At the r²SCAN level, Zr3Ni3Ga8 (C2/m) shows a theoretical band-gap energy of 0.00 eV.
At the HSE level, La2ZrSe5 (Pnma) shows a theoretical band-gap energy of 1.42 eV.
At the HSE level, rhombohedral Y<sub>6</sub>TeS<sub>12</sub> (R-3) shows a theoretical band-gap energy of 0.15 eV.
At the HSE level, In3SbTe2 (P-3m1) shows a theoretical band-gap energy of 0.00 eV.